Q: What does harmonic transition-state theory on optB88-vdW//rev-vdW-DF2 give for the loss of one O atom from adsorbed N2O to the Ir(111) surface, leaving N2* and O*, at a PF3 precoverage of 2.9 per nm² (1.03 nm² surface supercell) (remark: the same calculation in rev-vdW-DF2 missed its lab check on clean surfaces' barriers)?
A: The log10(kf/s⁻¹) at 200 °C is 12.1, the log10(kf/s⁻¹) at 300 °C is 12.3, the log10(kf/s⁻¹) at 400 °C is 12.4, the log10 kb (s⁻¹ per site, unit coverages) at 300 °C is -7.2 and the log₁₀ of the reaction probability per gas-surface collision at 300 °C, without blocking by the layer is 0.0.

Task: estimate the harmonic transition-state theory on RPBE//rev-vdW-DF2 result for the loss of one H atom from adsorbed CH3CH2OH to the Mo(110) surface, leaving CH2CH2OH* and H*, at a (CH3)3CN precoverage of 2.9 per nm² (1.75 nm² surface supercell) (remark: the reactant is unbound in this method, so this means little).
Answer: log10(kf/s⁻¹) at 200 °C -1.5, log10(kf/s⁻¹) at 300 °C 0.8 and log10(kf/s⁻¹) at 400 °C 2.4